DFT results

Task: estimate the r2SCAN+U result for B$_4$Mn$_3$O$_{12}$Tl in C2.
Answer: effective valence band density of states (300 K) 1.1e+20 cm⁻³, valence-band separation E$_{v1}$ − E$_{v2}$ within the VBM spin channel 0.37 eV and energy distance to the opposite-spin VBM 0.11 eV

Q: What does r2SCAN give for Au$_2$F$_5$ in P$\bar{1}$?
A: The effective valence band density of states (300 K) is 6.5e+19 cm⁻³, the valence-band separation E$_{v1}$ − E$_{v2}$ within the VBM spin channel is 0.15 eV and the energy distance to the opposite-spin VBM is 0.07 eV.

Task: estimate the r2SCAN+U result for Cr$_2$MoO$_8$Pa in C2.
Answer: effective valence band density of states (300 K) 1.1e+20 cm⁻³, valence-band separation E$_{v1}$ − E$_{v2}$ within the VBM spin channel 0.33 eV and energy distance to the opposite-spin VBM 1.20 eV

Task: estimate the r2SCAN+U result for Cr$_2$O$_6$Re in P4$_2$/mnm.
Answer: effective valence band density of states (300 K) 2.3e+20 cm⁻³, valence-band separation E$_{v1}$ − E$_{v2}$ within the VBM spin channel 0.00 eV and energy distance to the opposite-spin VBM 1.49 eV

Task: estimate the r2SCAN+U result for NiO$_4$VZn in Imma.
Answer: effective valence band density of states (300 K) 3.5e+20 cm⁻³, valence-band separation E$_{v1}$ − E$_{v2}$ within the VBM spin channel 0.00 eV and energy distance to the opposite-spin VBM 1.05 eV

Task: estimate the r2SCAN+U result for FeO$_8$S$_2$ in R3.
Answer: effective valence band density of states (300 K) 9.4e+20 cm⁻³, valence-band separation E$_{v1}$ − E$_{v2}$ within the VBM spin channel 0.00 eV and energy distance to the opposite-spin VBM 0.20 eV

Task: estimate the r2SCAN+rVV10 result for NaNpSe$_2$ in R$\bar{3}$m.
Answer: effective valence band density of states (300 K) 1.8e+19 cm⁻³, valence-band separation E$_{v1}$ − E$_{v2}$ within the VBM spin channel 0.20 eV and energy distance to the opposite-spin VBM 1.85 eV

Q: What does r2SCAN+rVV10 give for BaCl$_5$Gd in C2/c?
A: The effective valence band density of states (300 K) is 2.6e+19 cm⁻³, the valence-band separation E$_{v1}$ − E$_{v2}$ within the VBM spin channel is 0.33 eV and the energy distance to the opposite-spin VBM is 0.06 eV.

Task: estimate the r2SCAN+U result for LiUF5 in I41/a.
Answer: effective valence band density of states (300 K) 5.7e+20 cm⁻³ and valence-band separation E$_{v1}$ − E$_{v2}$ within the VBM spin channel 0.00 eV

Task: estimate the r2SCAN+U result for ordered Rb$_{1.5}$Na$_{0.5}$MnO$_4$ in P$\bar{3}$m1.
Answer: effective valence band density of states (300 K) 1.7e+20 cm⁻³, valence-band separation E$_{v1}$ − E$_{v2}$ within the VBM spin channel 0.03 eV and energy distance to the opposite-spin VBM 1.49 eV

Task: estimate the r2SCAN+U+rVV10 result for Br$_6$RbTiTl$_2$ in P$\bar{1}$.
Answer: effective valence band density of states (300 K) 7.3e+19 cm⁻³, valence-band separation E$_{v1}$ − E$_{v2}$ within the VBM spin channel 0.94 eV and energy distance to the opposite-spin VBM 0.94 eV

Q: What does r2SCAN give for CeCrS$_3$ in Pnma?
A: The effective valence band density of states (300 K) is 4.8e+20 cm⁻³, the valence-band separation E$_{v1}$ − E$_{v2}$ within the VBM spin channel is 0.00 eV and the energy distance to the opposite-spin VBM is 0.02 eV.